First-principles data

[r2SCAN meta-GGA] PdNiSi₂ (Cm): near-Fermi-level density of states (DOS, window half-width ≈ 0.2 eV) = 0.419 states/eV per atom, ⟨vF⟩ = 5.898 10⁵ m/s, ħω_p (directional average) = 5.942 eV, bulk resistivity × MFP, directional mean = 9.458 10⁻¹⁶ Ω m²
[r2SCAN meta-GGA] VWN₂ (Pmm2): near-Fermi-level density of states (DOS, window half-width ≈ 0.2 eV) = 0.465 states/eV per atom, ⟨vF⟩ = 3.955 10⁵ m/s, Hill-averaged shear modulus GH = 239.5 GPa, Young's modulus E in the Hill approximation = 591.5 GPa, ν (Hill average) = 0.235, polycrystalline longitudinal elastic wave velocity vl = 7.732 km s⁻¹